DFT results

transition-state theory on rev-vdW-DF2//r2SCAN+rVV10 run on AlN(0001) with θ(NH2) = 0.75 and θ(NH3) = 0.25 per top-layer Al atom, reaction N-H* + MoO2(acac)2 → N-MoO2(acac)* + Hacac (MoO2(acac)2 = bis(acetylacetonato)dioxomolybdenum), 1.00 nm² supercell, gas pressure 10 Pa (remark: this method missed its lab check on sticking probabilities; a higher saddle may lie on the way; an unconfirmed saddle; an upper limit; from a constrained structure, not a true saddle; the polar slab has an unscreened field) finished: log10 of the probability of reaction per gas-surface collision at 250 °C = -17.5
DFT-r2SCAN run on amorphous In-Ga oxide (In:Ga = 3:1), O atom (bonded to 2 In and 1 Ga; to 3 In and 1 Ga without the defect; 2.74 Å from the defect) at an O vacancy holding two H (charge +2; as one H on metal and a hydroxyl; the missing O was bonded to 2 In and 2 Ga; nearest metals Ga at 2.0 Å, In at 2.2 Å, Ga at 2.2 Å, In at 2.7 Å and Ga at 3.4 Å) (remark: such values missed their lab check; a learned potential made the glass) finished: ¹⁷O QCC (C_Q) = -4.69 MHz, quadrupolar asymmetry parameter ηQ = 0.79
r2SCAN-D4//PBE0-D3(BJ) run on gas-phase reaction Pd(Me-amd)2 → Pd(Me-amd) + Me-amd, Me-amd: N,N'-dimethylacetamidinato (remark: not checked against measurements) finished: bond dissociation enthalpy, ΔH_298 = 337.1 kJ/mol
BEEF-vdW on rescaled rev-vdW-DF2 geometries run on Ag in place of one Ta atom 3.3 Å below the Si-terminated TaSi2(10-12) surface (remark: the same calculation in rev-vdW-DF2 missed its lab check on pure metals) finished: E_sub (Ag replacing Ta, solid Ag and Ta as references) = 3.48 eV, segregation energy relative to the equivalent site 4.2 Å below the surface (negative if this site is favored) = -0.42 eV
r2SCAN+rVV10 run on Hf0.5Zr0.5O2 (polar orthorhombic Pca2₁) doped with Gd on 6.25% of the cation sublattice and charge-balanced by vacancies on 1.56% of O sites, ε = +1% (biaxial), (001) film, Hf15Zr15Gd2O63 SQS supercell, uniform P reversal, spacer and polar layers trading places (remark: 4f levels left out) finished: volume per cation site (TS) = 34.70 Å³, calculated band gap Eg (at the transition state) = 3.79 eV
r2SCAN+rVV10 on rev-vdW-DF2 geometries run on bare (0001)-oriented α-Al2O3 substrate, ordered monolayer of the amine C18H39N (R-NH2 → RNH2*, R = octadecyl), molecules packed at 2.56 per nm², 1 to a cell (remark: not checked against measurements) finished: ΔE_rxn per molecule (vs uncoated surface + gas, negative if favourable) = -3.38 eV
DFT-PBEsol run on HfSiO4 in I41/amd, Cu migration by the interstitial mechanism, path: the lowest for long-range travel along one line, charge +2 (remark: not checked against measurements) finished: diffusion energy barrier = 0.27 eV, pressure derivative of the migration barrier, dE_m/dP = 0.5 Å³
DFT-HSE06 run on bixbyite Y2O3, F_O defect (remark: a lower state may be missing; a charge may not be stable; the carriers may be the host's own; the host's gap may be too narrow; this method missed its lab check) finished: acceptor ionization energy (0/-1) = 5.64 eV, E_CBM - E(0/-1) = 0.01 eV
transition-state theory on rev-vdW-DF2//r2SCAN+rVV10 run on a-WO3 surface (4.1 OH nm⁻²) representing the native oxide of tungsten, reaction O-H* + Mo(C6H6)2 → O-Mo(C6H6)(C6H6·H)*, 1.46 nm² supercell, gas pressure 10 Pa (remark: this method missed its lab check on sticking probabilities; a lower path may exist; a spin crossing wasn't calculated; an electron probably moves on adsorption; may be too low, as electrons probably enter the slab's coarsely sampled conduction band; one patch of a glass that a learned potential made; the adsorbed molecule is an ion; the path was followed in a higher electronic state; with estimated vibrations) finished: lg(k/s⁻¹) for the reaction starting from the adsorbed state, 250 °C = 1.2
ωB97M-V/SMD//B3LYP-D4 run on the aqueous cleavage of the Si-N bond of SiF3-N(SiH3)2 (a cluster model of silicon nitride) by H2PO4⁻, 3 further explicit waters, etchant at 1 mol/L, associative path (remark: this method missed its lab check; another path, with a much lower barrier, may be taken instead; ωB97M-V's Si-N barriers are far below those from measured etch rates) finished: largest free energy barrier at 25 °C measured from the reactants or any preceding minimum = 34.1 kJ/mol, log10 of the pseudo-first-order Eyring rate constant per bond in s⁻¹ at 25 °C and 1 mol/L etchant = 6.8, base-10 logarithm of the second-order rate constant per bond in L/(mol·s) from the Eyring equation at 25 °C and infinite dilution = 6.8
ωB97M-V//ωB97X-D3(BJ) run on the gas-phase dissociation LuH2⁺ → LuH⁺ + H (remark: not checked against measurements) finished: energy of dissociation at 0 K = 2.62 eV
ωB97X-D3(BJ) run on gaseous HNO3, name: nitric acid finished: Hirshfeld charge of the OH group = 0.07 e, N partial atomic charge (Hirshfeld) = 0.28 e, lowest partial atomic charge (Hirshfeld) of any oxygen not bound to hydrogen = -0.19 e, highest Hirshfeld (stockholder) charge on any O without a bound H = -0.16 e
HSE06 on r2SCAN+rVV10 geometries run on monoclinic (P21/c) HfO2 with La on 6.25% of the cation sites and compensating vacancies on 1.56% of the O sites, stress-free, one quasi-random Hf30La2O63 cell (remark: not checked against measurements) finished: relative energy with respect to the ferroelectric Pca2_1 phase = -39.8 meV per formula unit
r2SCAN-D4//ωB97X-D3(BJ) run on gas-phase dissociative electron attachment e⁻ + GeMe2(tBu) → GeMe2⁻ + tBu (remark: not checked against measurements) finished: thermochemical threshold Eth(0 K) = 0.94 eV
DD-PBE0 on r2SCAN geometries run on Ru interstitial in a-Ta3N5, charge state 0, averaged over the lowest-energy site in each cell (remark: not checked against measurements; a learned potential made the glass; charge or spin leaves the guest in some cells; the glass settled further in some cells) finished: solution energy relative to an isolated Ru atom = -5.62 eV
B2GP-PLYP-D3(BJ)//ωB97X-D3(BJ) run on gas-phase ion-pair formation e⁻ + PH2(NHtBu) → PH2⁻ + NHtBu⁺ (rearranged) + e⁻ (remark: not checked against measurements) finished: thermochemical threshold Eth(0 K) = 6.82 eV
PBEsol + Boltzmann transport with a constant relaxation time run on filled β-Mn-type Mo3Pt2N, r2SCAN-optimized geometry (remark: the same calculation in r2SCAN missed its lab check on Hall coefficients for a constant mean free path) finished: ordinary Hall effect (OHE) coefficient at 295 K (weak field, negative for electrons) = -19.3 ×10⁻¹⁰ m³/C
r2SCAN+rVV10 run on hydroxylated (101) face of α-cristobalite SiO2 with 4.9 OH nm⁻² present as single silanols, band of the O-H stretch of OH bonded to Si (3 modes per cell) at the reacting site before the step O-H* + Si(nPr)(OMe)3 → O-Si(nPr)(OMe)2* + MeOH, 1.6 nm² supercell finished: bond length averaged over the stretching bonds = 0.964 angstrom, longitudinal interatomic force constant (Cartesian IFC) of the bond = 48.9 eV/Å²
transition-state theory on r2SCAN+rVV10 run on clean (0001) surface of ruthenium, reaction HfCp(NMe2)3 → C11H22HfN3* + H* (by C-H scission; HfCp(NMe2)3 = (cyclopentadienyl)tris(dimethylamido)hafnium) at a full inhibitor layer of aniline (bound by aniline → C6H6N* + ½ H2; 1.9 per nm²), less one molecule per cell,, 1.57 nm² supercell, gas pressure 10 Pa (remark: not checked against measurements; with estimated vibrations) finished: base-10 logarithm of the per-site net rate in s⁻¹ at 150 °C, assuming no competing reactions = 4.1, base-10 logarithm of the per-site net rate in s⁻¹ at 250 °C, assuming no competing reactions = 4.1, base-10 logarithm of the per-site net rate in s⁻¹ at 350 °C, assuming no competing reactions = 4.0
DFT-HSE06 run on an O vacancy with added N near the interface of amorphous Al2O3 on amorphous InGaZnO4, 2.4 Å into the amorphous InGaZnO4 from interface 1 (remark: one site in one model) finished: net spin polarization N↑ − N↓ in charge state 0 = 1 μ_B, nearest-neighbor distance of the N atom, to Zn, charge state 0 = 1.941 angstrom, net atomic charge on the N atom from IAO population analysis, charge state 0 = -0.81 e, highest Hirshfeld atomic spin density, on N, q = 0 = 0.79 μ_B
DFT-PBEsol run on a single Rh adatom on bare RuAl(110), unreacted with the surface (remark: the same calculation in r2SCAN+rVV10 missed its lab check) finished: energy released on adsorbing a free atom from vacuum (positive if exothermic) = 5.72 eV
RPBE run on aluminum at the coincidence-lattice interface of iridium (111) with the tantalum-terminated (0001) face of WC-type TaN, interfacial solute density of one atom per 1.02 nm², 16:13 surface cells in coincidence at 13.9°, TaN side strained by 2.7% and 2.7% (remark: the same calculation in r2SCAN missed its lab check; an idealized interface, with no sites tried inside the TaN; the conductor would break within itself first) finished: Rice-Wang ΔW_sep per solute, solute retained on the cleaved Ir surface (< 0 embrittling) = -0.34 eV
r2SCAN-D4//ωB97X-D3(BJ) run on gas-phase insertion Si(CH3)3(N(CH3)2) + SiCl2 → CH3N(CH3)Si(CH3)2SiCl2CH3 (remark: the same calculation in ωB97M-V missed its lab check on activation energies) finished: ΔH‡(298 K) relative to separated reactants on the singlet surface = 63.1 kJ/mol
r2SCAN on r2SCAN+rVV10 geometries run on gaseous 1,2,4-triazole, C atom (bonded to H and 2 N; C-N 1.32 to 1.36 Å), isolated molecule finished: ground-state partial charge on C from Bader analysis = 1.04 e, net Bader charge of the core-ionized carbon atom, core-hole charge included = -0.21 e
B2GP-PLYP-D3(BJ)//ωB97X-D3(BJ) run on gaseous CrOBr2, name: dibromooxochromium (remark: not checked against measurements) finished: negative-ion vertical detachment energy = 4.10 eV
CCSD(T)//PBE0-D3(BJ) run on gas-phase reaction Hf(nPr)(NMe2)3 → Hf(NMe2)3 + nPr (remark: not checked against measurements) finished: bond dissociation enthalpy, ΔH_298 = 315.0 kJ/mol
r2SCAN+rVV10 run on Sr-for-Hf substitution at the (100)-plane 180° ferroelectric domain wall in o-phase (Pca2_1) Hf0.5Zr0.5O2, with the tetragonal pattern reversed and the polar layers in register, cations ordered in planes that alternate along c, charge -2, defect at (0, 0, 0) of the non-polar parent's cell, one defect per 51 Å² of wall (remark: not checked against measurements; uncorrected for its images' field, which can attract the wall) finished: defect–domain-wall binding energy (positive = attractive) = 0.271 eV, magnitude of the energy change of the defect from one domain to the other = 0.006 eV
PBEsol at r2SCAN's lattice run on gallium nitride GaN, Mg_Ga-H_i pair, charge 0, Cs symmetry, local vibrational mode: the highest of 4, mainly a stretch of N-H finished: harmonic wavenumber = 3152 1/cm
PBEsol on HSE06 geometries run on beta-Si3N4, Ge_N defect, charge 0, spin 1/2, on the N site with 3 Si at a mean 1.73 Å, about C3h symmetry, nucleus: N with 3 Si at 1.73 Å, 5.77 Å from the atom with the most spin, mean of 2 alike (remark: this charge is never the stable one) finished: ¹⁴N isotropic hyperfine coupling constant = 0.56 MHz, ¹⁴N dipolar HFCC A_dip (A∥ = A_iso + 2A_dip) = 0.28 MHz, ¹⁴N nuclear quadrupole coupling constant = -2.14 MHz, spin density integrated over the atom's Voronoi cell = 0.005 electrons
DFT-r2SCAN run on body-centred cubic molybdenum (100) surface carrying one tantalum adatom per surface cell, surface cell area 159 Å² (remark: not checked against measurements; the bare face reconstructs in this cell) finished: k∥-conserving fraction of electron reflection = 0.65, share of reflected electrons that change band = 0.41
DFT-r2SCAN run on monoclinic HfO2 in P2_1/c, no. 14, N_O-Si_Hf pair, charge +3, at a 3-fold site of O, C1 symmetry, atom: the defect's N, with 2 O, 1 Si and 1 Hf as neighbours finished: largest principal self-force constant with all other atoms frozen = 36.3 eV/Å², second-largest eigenvalue of the single-atom Hessian (all other atoms frozen) = 20.5 eV/Å², on-site IFC (softest axis, other atoms fixed) = 17.1 eV/Å²
r2SCAN-D4//ωB97X-D3(BJ) run on gaseous Te(OMe)2, name: dimethoxotellurium (remark: not checked against measurements) finished: vertical IP = 8.05 eV, adiabatic ionization energy = 7.76 eV, adiabatic EA = 1.34 eV, negative-ion vertical detachment energy = 2.52 eV